Simulation summary

HSE06 hybrid DFT predicts that silver-site lithium (Li_Ag) (site 3 of 3) in AuAg₅In₂ (space group Pbam) (substituted fraction x = 1/20) has an electronic density of states near the Fermi level (within about 0.4 eV) of 0.248 states/eV per atom.